According to r²SCAN+rVV10, substitutional antimony on the selenium site (Sb_Se) (site 3 of 4) in TiMo3Se8 (#25) (1 of 16 replaced) has a lattice parameter a of 3.360 Å, a b-axis lattice constant of 12.77 Å, a unit-cell parameter c of 5.857 Å, an average bond length at the dopant site (3 nearest neighbors) of 2.736 Å and a ΔV/V (per-atom volumes) of 0.203 %.

At the r²SCAN+SOC level, the (010) facet of K3LaF6 (#12) (film 6.7 angstroms in thickness) (remark: doubtful: it includes the strain energy of another functional's geometry) shows an E_surf of 0.25 J/m2.

According to r²SCAN+rVV10, a neutral aluminum-on-germanium antisite defect (Al_Ge) (site 1 of 2) in Al2Ge2O7 (#11) (periodic cell with 44 atoms) has a total spin moment per cell of 1 μ_B and a largest local magnetic moment (spin contribution) of 0.428 μ_B.

At the HSE06 level, Zr4RuN2 (#63) shows a density of states within about 0.4 eV of the Fermi energy of 0.355 states/eV per atom.

At the PBEsol level, the (11-20) facet of PtAg2Cu3 (#160) (film 4.1 angstroms in thickness) shows a density of states within about 0.2 eV of the Fermi energy of 0.565 states/eV per atom.

At the optB88-vdW level, a neutral germanium vacancy defect (Vac_Ge) in ordered Sn0.125Ge0.125Si0.75 (#156) (32-atom simulation cell, with respect to the elemental phases) (remark: doubtful: it includes the strain energy of another functional's geometry) shows a defect formation enthalpy ΔHf of 2.91 eV.

At the SevenNet-0 (machine-learned potential) level, YNbO4 (I41/amd) shows a second-order elastic constant C44 of 5.91 GPa, a maximum phonon frequency at Γ (simulation cell) of 884.3 1/cm and a Voigt-Reuss-Hill Poisson ratio ν_VRH of 0.414.

At the r2SCAN level, a (010) film of Mn2Ag2AlS6 (≈10-Å-thick layer with the outermost S substituted by O, indices in the ordered crystal's lattice basis) shows a largest local magnetic moment (spin contribution) of 3.418 μ_B.

At the HSE06 level, a neutral molybdenum vacancy defect (Vac_Mo) (site 1 of 3) in ordered W0.125Mo0.875 (#166) (periodic cell with 32 atoms) (remark: doubtful) shows a density of states within about 0.4 eV of the Fermi energy of 0.450 states/eV per atom.

At the LDA level, B20 RuGe shows a calculated electronic gap between occupied and empty levels of 0.112 eV.

According to r2SCAN, substitutional lithium on the copper site (Li_Cu) (site 1 of 2) in La3Cu2BiO8 (#99) (1 of 4 replaced) has a lattice parameter a of 3.987 Å, a unit-cell parameter c of 12.53 Å, an average bond length at the dopant site (4 nearest neighbors) of 2.128 Å and a ΔV/V (per-atom volumes) of 0.026 %.

According to LDA, the (100) surface of Zr2Si (I4/mmm) (7.7 Å film) has a density of states within about 0.2 eV of the Fermi energy of 1.176 states/eV per atom.

At the r²SCAN+SOC level, Hf substituting for Ti (site 1 of 2) in Ti4Ag3 (I4/mmm) (1 in 20) shows a density of states within about 0.4 eV of the Fermi energy of 0.596 states/eV per atom.

At the PBEsol level, substitutional chlorine on the oxygen site (Cl_O) (next to 1 Bi and 2 Ga) in GaBiO4 (#65) (1 of 16 replaced) (remark: doubtful: two programs disagree under PBEsol) shows an energy of substitution of 1.11 eV.

According to HSE06, EuGa2Al2 (I4/mmm) has a density of states within about 0.4 eV of the Fermi energy of 0.271 states/eV per atom, a spin polarisation near the Fermi level of 14.34 % and a largest local magnetic moment (spin contribution) of 6.971 μ_B.

At the MACE-MPA-0 (machine-learned potential) level, Y3NiIn2Ga3 (P-62m) (remark: without LO-TO splitting) shows a top zone-centre optical mode of 171 1/cm.

At the PBEsol level, the (001) facet of K2NiF4-type Sr2RuO4 (film 12.7 angstroms in thickness) shows a density of states within about 0.2 eV of the Fermi energy of 0.495 states/eV per atom.

According to HSE06, Zn substituting for Li in RbLiMoO4 (Cc) (1 in 4) has a calculated widest gap in the density of states around EF of 3.831 eV, a calculated electronic gap between occupied and empty levels of 1.540 eV, a total spin moment per cell of 1 μ_B and a largest local magnetic moment (spin contribution) of 0.476 μ_B.

At the PBEsol+D3(BJ) level, C substituting for N (site 4 of 5) in Ga5AlN5P (Cm) (20% C) shows a calculated electronic gap between occupied and empty levels of 0.000 eV.

According to r²SCAN+SOC, substitutional antimony on the silicon site (Sb_Si) in Co2HfSi2 (#139) (1 of 10 replaced) has a density of states within about 0.4 eV of the Fermi energy of 0.525 states/eV per atom.

At the r2SCAN level, CaMg8Rh4 (I4/mmm) shows a heat of formation of -0.36 eV per atom.

At the PBEsol+DMFT level, a neutral magnesium vacancy defect (Vac_Mg) in MgScTiS4 (#74) (periodic cell with 28 atoms) (remark: doubtful: differences from other cells or methods may come from unequal k-meshes, smearings or other settings) shows a largest unscreened (instantaneous) d-shell local moment of 1.478 μ_B.

According to PET-OMAD-S (machine-learned potential), GaAlSSe2 (#9) has a shear modulus (VRH average) of 20.22 GPa, an isotropic Young's modulus in the Voigt–Reuss–Hill (VRH) scheme of 49.48 GPa, a Voigt-Reuss-Hill Poisson ratio ν_VRH of 0.223, a longitudinal sound speed in the polycrystalline material of 3.742 km s⁻¹, a speed of sound (shear waves, polycrystal) of 2.233 km s⁻¹ and a θD^el of 257.0 K.

According to r2SCAN, Mn substituting for Cu in 2H-ScCuO2 (P63/mmc) (1 in 8) has a lattice parameter a of 3.216 Å, a unit-cell parameter c of 11.40 Å, an average bond length at the dopant site (2 nearest neighbors) of 1.865 Å and a ΔV/V (per-atom volumes) of 0.470 %.

According to HISS, the (110) surface of Zr8N3O2 (C2/m) (5.5 Å film) has a calculated band gap of 0.00 eV.

At the MGGAC level, substitutional lead on the molybdenum site (Pb_Mo) in Hf2MoPd (#123) (1 of 8 replaced) shows a density of states within about 0.4 eV of the Fermi energy of 0.649 states/eV per atom.

According to SCAN+rVV10, Cu3SbTe4 (Fmm2) has a density of states within about 0.4 eV of the Fermi energy of 0.351 states/eV per atom.

At the TPSSh level, SrAgTeBr (#129) shows a calculated band gap of 1.79 eV.

At the SG4 level, Pt2GeBi (#57) shows a density of states within about 0.4 eV of the Fermi energy of 0.456 states/eV per atom.

According to PET-OMat-S (machine-learned potential), Pt5Zn (#123) has a second-order elastic constant C44 of 74.10 GPa, a Voigt-Reuss-Hill Poisson ratio ν_VRH of 0.382, a longitudinal sound speed in the polycrystalline material of 3.940 km s⁻¹, a speed of sound (shear waves, polycrystal) of 1.724 km s⁻¹ and a θD^el of 233.6 K.

At the r²SCAN+D3(BJ) level, a sheet of Pd3NiSe8 (#12) (1L nanosheet) shows a mean nearest-neighbor separation of 2.431 Å, a thickness t measured between outermost atomic centres of 2.716 Å and a lattice parameter a of 7.244 Å.

At the HSE06 level, KHfO3 (C2/c) shows a calculated lowest direct bandgap of 5.524 eV.